DFT results

According to HSE12s, the (10-10) surface of TiTa2Mo6 (P-31m) (13.3 Å film) has a calculated band gap of 0.00 eV.

At the DFT-r2SCAN level, the Cu-Al-Ag compound Cu12Al3Ag (C2/m, No. 12) shows a volume of 12.3 Å³ per atom.

According to DFT (LDA), Cd substituting for Cu in Cu2MnZrS4 (Fmm2) (1 in 8) has a net spin moment of the cell of 0.935 μB and a largest spin moment on one atom of 3.842 μB.

According to DFT-r2SCAN, niobium cobalt ruthenium silicide (Nb3Co2RuSi3) (Amm2, No. 38) has an energy of formation of -0.63 eV per atom.

According to DFT-PBEsol, CsO4Br (I4_1/amd, No. 141) has a calculated widest gap near the Fermi level of 3.320 eV and a calculated gap between filled and empty levels of 3.320 eV.

According to TASK, ordered ZnTe0.25Se0.75 (I4mm, No. 107) has a mean electron mass of 0.33 electron masses.

According to DFT (LDA), InGeTe2 (R-3m, No. 166) has a density of states within about 0.2 eV of the Fermi level of 0.426 states/eV per atom and a mean Fermi velocity of 7.396 10⁵ m/s.

According to DFT-PBEsol, a (10-10)-oriented surface of Ca-Pt-Sn compound CaPtSn (P-62m, No. 189) (thickness t = 12.7 Å) has a density of states within about 0.2 eV of the Fermi level of 0.508 states/eV per atom.